Simulation summary

zinc-blende BeSe by GGA-PBEsol → bulk modulus 79 GPa [experiment: bulk modulus = 92 GPa (zincblende)]
Ba₂Mg₄Bi₃As in No. 8 by GGA-PBEsol → shear sound speed (polycrystalline) 2.085 km s⁻¹, θ_D from elastic constants 217.7 K, reciprocal of the direction-averaged inverse hole effective mass 0.130 m_e